{"formula": "trigonal NiCu3Mg2", "sg": "P-3m1, trigonal", "case": "at the lattice parameters of NiCu3Al2", "xc": "MS2", "density of states within about 0.2 eV of the Fermi level [states/eV per atom]": 0.486}
{"formula": "rhombohedral nickel carbide", "case": "biaxial ε∥ = +2%, (10-10) plane", "xc": "rev-vdW-DF2", "density of states within about 0.2 eV of the Fermi level [states/eV per atom]": 0.660, "energy relative to the unstrained cell [meV/atom]": 5.715, "mean in-plane stress, positive in tension [GPa]": 4.797}
{"formula": "Sc5Ir", "sg": "C2/m", "xc": "PBEsol", "density of states within about 0.2 eV of the Fermi level [states/eV per atom]": 1.267, "shear modulus (Hill average) [GPa]": 37.97, "Young's modulus (Hill average) [GPa]": 96.24, "Poisson's ratio (Hill average)": 0.267, "longitudinal speed of sound in a polycrystal [km/s]": 4.694, "transverse speed of sound in a polycrystal [km/s]": 2.645}
{"formula": "tetragonal IrRh2Pt", "sg": "I-4m2, tetragonal", "xc": "WC", "density of states within about 0.2 eV of the Fermi level [states/eV per atom]": 1.317, "mean Fermi velocity [10⁵ m/s]": 4.158}
{"formula": "tetragonal ordered TiSi0.5Sn0.5", "sg": "I-4m2, tetragonal", "xc": "HSE06", "density of states within about 0.2 eV of the Fermi level [states/eV per atom]": 0.551, "mean Fermi velocity [10⁵ m/s]": 4.031, "shear modulus (Hill average) [GPa]": 71.42, "Young's modulus (Hill average) [GPa]": 182.2, "elastic constant C11 [GPa]": 225.9, "elastic constant C12 [GPa]": 143.4}
{"formula": "trigonal Hf2TiSe4Te2", "sg": "P3m1, trigonal", "xc": "rVV10", "density of states within about 0.2 eV of the Fermi level [states/eV per atom]": 0.283}
{"formula": "cubic AgCuSb", "sg": "F-43m, cubic", "xc": "r2SCAN", "density of states within about 0.2 eV of the Fermi level [states/eV per atom]": 0.331, "mean Fermi velocity [10⁵ m/s]": 10.15, "Drude plasma energy (mean over directions) [eV]": 6.899, "resistivity times mean free path, ρλ (mean over directions) [10⁻¹⁶ Ω m²]": 10.82}
{"formula": "trigonal Ga2AlBSb4", "sg": "P3m1, trigonal", "case": "biaxial ε∥ = +1%, (0001) plane", "xc": "r2SCAN+SOC", "density of states within about 0.2 eV of the Fermi level [states/eV per atom]": 0.034, "energy relative to the unstrained cell [meV/atom]": 2.203, "mean in-plane stress, positive in tension [GPa]": 1.309}
{"formula": "tetragonal ZrAgGa2", "sg": "P4/mmm, tetragonal", "xc": "SOGGA", "density of states within about 0.2 eV of the Fermi level [states/eV per atom]": 0.348, "mean Fermi velocity [10⁵ m/s]": 6.394}
{"formula": "tetragonal ordered Hf0.5Ti0.5Au", "sg": "P4mm, tetragonal", "case": "biaxial ε∥ = -0.75%, (001) plane", "xc": "r2SCAN", "density of states within about 0.2 eV of the Fermi level [states/eV per atom]": 0.487, "mean Fermi velocity [10⁵ m/s]": 4.631, "energy relative to the unstrained cell [meV/atom]": 1.186, "mean in-plane stress, positive in tension [GPa]": -1.460}
{"formula": "NiVF6", "sg": "R-3", "xc": "r2SCAN", "remark": "not the ground state; doubtful: the run may have ended in a false, metastable or unconverged electronic or spin state", "density of states within about 0.2 eV of the Fermi level [states/eV per atom]": 0.635, "spin polarisation near the Fermi level [%]": 100}
{"formula": "tetragonal LaRuSn3", "sg": "I4mm, tetragonal", "xc": "PBEsol", "density of states within about 0.2 eV of the Fermi level [states/eV per atom]": 0.414, "shear modulus (Hill average) [GPa]": 31.04, "Young's modulus (Hill average) [GPa]": 83.19, "elastic constant C11 [GPa]": 141.3, "elastic constant C12 [GPa]": 51.82, "elastic constant C13 [GPa]": 66.22}
{"formula": "tetragonal ZrPt2Ag", "sg": "P4/mmm, tetragonal", "xc": "HSE06", "density of states within about 0.2 eV of the Fermi level [states/eV per atom]": 0.221, "mean Fermi velocity [10⁵ m/s]": 8.323}
{"formula": "CrB-type scandium monosilicide", "xc": "r2SCAN+rVV10+SOC", "density of states within about 0.2 eV of the Fermi level [states/eV per atom]": 0.478, "mean Fermi velocity [10⁵ m/s]": 4.564}
{"formula": "orthorhombic Zr2CSi", "sg": "Pmc2_1, orthorhombic", "xc": "r2SCAN+D3(BJ)", "density of states within about 0.2 eV of the Fermi level [states/eV per atom]": 0.226}
{"formula": "hexagonal Y2Ni2Te", "sg": "P-6m2, hexagonal", "case": "biaxial ε∥ = -1%, (0001) plane", "xc": "r2SCAN", "density of states within about 0.2 eV of the Fermi level [states/eV per atom]": 1.066, "energy relative to the unstrained cell [meV/atom]": 1.970, "mean in-plane stress, positive in tension [GPa]": -1.400}